Calculated properties

Within ωB97X-D3(BJ), the saddle point for the gas-phase Ir(CH2CHCH2)(CO)3 + Al(CH3)3 → Ir(CH3)(CO)3 + Al(CH2CHCH2)(CH3)2 ligand-exchange reaction (singlet-state reaction) is found to have an imaginary-mode wavenumber (magnitude) of 172 cm^-1 and a q_Hirshfeld (first reactant fragment) of -0.01 e.
the reaction Ru(C2H5)Cl3* + H* → RuCl3* + C2H6* on the Ru(0001) surface was studied in rev-vdW-DF2 (remark: this method missed its lab check; only an estimate, as no saddle converged; further bonds break past the saddle), where its transition-state energy relative to the separately adsorbed reactants equals 0.89 eV.
the second intermediate along the pathway by which H2SO4 breaks the Si–O bond of Si(OH)3-OSi(OH)3 (a cluster representing SiO2) in water (3 further explicit waters, etchant at 1 mol/L, its parts already together, associative path; at this point: adduct) was studied in B3LYP-D4/C-PCM, where its Si(central)–O(leaving) bond length equals 1.924 Å.
Within CCSD(T)//ωB97X-D3(BJ), the gas-phase insertion PtCl2(CO)2 + SiCl2 → Pt(SiCl3)Cl(CO)2 (remark: the same calculation in ωB97M-V missed its lab check on transition metals' reaction enthalpies) is found to have an enthalpy of reaction at 298 K of -266.5 kJ/mol.
Within r2SCAN+rVV10, a wurtzite AlN(0001) thin film sandwiched between CoAl(110) electrodes under short-circuit conditions (film thickness 8 cation planes, CsCl-type CoAl electrodes strained to the film, sharp interfaces, single domain, plane index increasing in the direction of P) (remark: not checked against measurements) is found to have an out-of-plane polar cation–anion displacement in cation layer 7 of 0.60 Å and an out-of-plane polar cation–anion displacement in cation layer 8 of 0.63 Å.
Within rev-vdW-DF2, solid Sn(S2CNEt2)2(Me)2 (molecular crystal, space group C2/c, 6 formula units per primitive cell) (remark: this method missed its lab check on differences between like compounds) is found to have a change in zero-point vibrational energy (ZPVE) upon sublimation of -3.0 kJ/mol.
The (10-12) surface of TaSi2 (P6422) (outer planes as cut: Si/TaSi/Ta/TaSi at depths of 0.0/0.4/0.8/1.3 Å) was studied in rev-vdW-DF2 (remark: not checked against measurements), where its surface energy γ (at mid-range chemical potentials) equals 2.76 J/m2, its surface energy γ (Si-poor limit) equals 2.72 J/m2 and its surface energy γ (Si-rich limit) equals 2.80 J/m2.
A Ga atom (bonded to 4 O; 3.41 Å from the defect) at an O vacancy holding two H (charge 0; as two H on metals; the missing O was bonded to 2 In and 2 Zn; nearest metals In at 1.9 Å, In at 2.2 Å, Zn at 2.3 Å, Zn at 2.3 Å and Ga at 3.4 Å) in low-density a-InGaZnO4 model with ρ = 5.24 g·cm⁻³ was studied in LAK on r2SCAN geometries (remark: such values missed their lab check; a learned potential made the glass), where its ⁷¹Ga QCC (C_Q) equals 24.0 MHz.
One impact of a neutral 50 eV Ar atom on initially clean buckled-dimer Si(100)-p(2×2) with 13.5 F atoms added per nm² (incident at 75° from the normal, on a line that passes 1.42 Å from F 0.9 Å above the top and 1.69 Å from F 0.3 Å above the top, slab at 0 K, depths below the host's highest atom, negative above it) was studied in r2SCAN molecular dynamics (remark: one trajectory, not a mean), where its projectile depth d(t = 0.8 fs) equals -3.81 Å, its projectile depth d(t = 5 fs) equals -3.64 Å, its projectile depth d(t = 9.2 fs) equals -3.47 Å, its projectile depth d(t = 13.4 fs) equals -3.30 Å, its projectile depth d(t = 17.6 fs) equals -3.14 Å and its projectile depth d(t = 21.8 fs) equals -2.99 Å.
Within rev-vdW-DF2//r2SCAN+rVV10, the reaction InBr3* → In vacancy + InBr3(g) at a top In atom (originally bonded to 6 F) on InF3 (01-12) surface (1.17 nm² supercell) (remark: not checked against measurements; a state may be metastable) is found to have an etch product desorption energy of 2.59 eV.
AlB2-type ZrB2 (#191) (geometry optimized at the r²SCAN level) was studied in r2SCAN+SOC, where its ⟨v_F⟩ equals 9.58 ×10⁵ m/s.
Gd on Al's site in zinc-blende AlAs (F-43m) was studied in DFT-r2SCAN (remark: this charge state isn't settled), where its net atomic charge of Gd from Bader analysis, defect charge state 0 equals 1.65 e.